Simulation summary

| Compound | Space group | System | Method | Remark | Result |
|---|---|---|---|---|---|
| pristine Ge(100) in the p(2×2) buckled-dimer reconstruction after an uptake of 3.1 HCl nm⁻² | - | recoil ejection of Cl from the surface, T = 0 K, cell area A = 1.28 nm², outward recoil ⊥ surface, outermost Cl bound to 1 surface Ge | r2SCAN molecular dynamics | this method missed its lab check on differences between elements' cohesive energies; from the kinematics of one elastic head-on hit from behind, so not a sputtering threshold | minimum He projectile energy E_min for the threshold recoil 10.9 eV; minimum Ne projectile energy E_min for the threshold recoil 4.28 eV; minimum Ar projectile energy E_min for the threshold recoil 3.97 eV; minimum Kr projectile energy E_min for the threshold recoil 4.74 eV; minimum Xe projectile energy E_min for the threshold recoil 5.91 eV; electron energy at which the maximum energy transfer T_max equals the threshold recoil energy 60.4 keV |
| Si(100)-(2×1), with one NH2 and one H on each dimer, and every NH2 on the same side of the row | - | band of the antisymmetric N-H stretch of NH2 bonded to Si (2 modes per cell) at the reacting site before the step N-H* + Hf(NEtMe)4 → N-Hf(NEtMe)3* + HNEtMe, 1.2 nm² cell | rev-vdW-DF2 | - | intensity-weighted ⟨ν̃_harm⟩ 3456 1/cm |
| AlSb | F-43m | Al-site Co, defect charge -1, spin moment 3 μ_B, concentration 1·10²⁰ cm⁻³, neglecting scattering by free electrons and holes | PBEsol (partly with r2SCAN force constants) + T-matrix and Boltzmann transport | the same calculation in r2SCAN missed its lab check on dopants that give free carriers; the defect's scattering is probably a little low; leaves out scattering by the defect's spin or reorientation | lattice thermal conductivity (T = 300 K, boundary mean free path Λ_b = 20 nm) 4.47 W/m·K; lattice thermal conductivity (T = 300 K, boundary mean free path Λ_b = 100 nm) 10.2 W/m·K; lattice thermal conductivity (T = 300 K, boundary mean free path Λ_b = 1000 nm) 20.6 W/m·K |
| wurtzite Al0.67Sc0.33N(0001) capacitor with short-circuited Mo(110) electrodes | - | 8 cation planes thick, ordered alloy with zigzag chains of the rarer cation, bcc Mo strained to fit the film, single domain, with Si in place of all the outermost cations at its top interface, at the bottom electrode | PBEsol on r2SCAN+rVV10 geometries | the same calculation in r2SCAN+rVV10 missed its lab check; an interface reacted; includes any change in the interface's bonding | electron barrier with polarization pointing away from the electrode minus that with it pointing toward the electrode -0.29 eV |
| 2H-MoS2 (P63/mmc) with 6.25% of the S atoms replaced by O (2.3×10²¹ cm⁻³) | - | layered bulk, neutral dopants in a periodic supercell, undoped r2SCAN+rVV10 lattice parameters, without SOC | HSE06 on r2SCAN+rVV10 geometries | not checked against measurements | change in VBM energy due to doping, with the host atom cores as reference 0.069 eV; fraction of spectral weight preserved at the valence band edge 93 %; O-projected weight of the valence-band edge 4.8 %; energy shift of the bottom of the conduction band on doping, with the cores of the host atoms lined up 0.090 eV; spectral weight P_Km(k) of the conduction band edge state 95 %; fraction of the conduction band edge state on oxygen 1.3 % |
| baddeleyite (ZrO2) | - | O-site N next to O-site N, charge +3, spin 1/2, on the O site with 3 Zr at a mean 2.09 Å and the O site with 3 Zr at a mean 2.09 Å, about C1 symmetry, nucleus: Zr with 5 O at 2.01 to 2.13 Å and 2 N at 2.30 to 2.36 Å, 2.3 Å from the atom with the most spin | hybrid DFT (HSE06) | the isotropic part lacks core polarization | Zr-91 spin-dipolar hyperfine constant A_dip (A∥ = A_iso + 2A_dip) -11.2 MHz |
| wurtzite GaN | - | Ga-site Sc next to a native N interstitial, +1 charge state, spin-1, near-Cs symmetry | r2SCAN on HSE06 geometries | - | total gallium spin population 0.14 electrons; total nitrogen spin population 1.80 electrons; total scandium spin population 0.06 electrons |
| polar o-ZrO2 co-doped on the cation sublattice with Si (3.12%) and Ti (3.12%) | - | σ = 0, Zr30SiTiO64 SQS (one configuration), monodomain, direction 1 = longest axis, direction 3 = +P defined from the fluorite structure | DFT (r2SCAN) | not checked against measurements; the polar phase is strongly distorted; functionals disagree widely | piezoelectric strain constant d33 -2.9 pm/V; thin-film piezoelectric coefficient d33,f along c, substrate-clamped -4.59 pm/V |